CuSSc2 (Cmcm, No. 63)
functional: DFT (r2SCAN)
volume per atom: 17.7 Å³/atom